Computed values

Li₅Ta₅W₃O₂₄ [#146] | r2SCAN (remark: without LO-TO splitting) | maximum zone-center phonon frequency (no LO-TO splitting): 975 cm^-1
L10 NiZn [P4/mmm], wavelength: 633, thickness: 10 | r2SCAN | average 700–1350 nm optical absorption per particle volume for a small spherical nanoparticle in water: 5.4 μm² per μm³ | avg. imaginary dielectric constant from band-to-band transitions (800–2500 nm): 21.2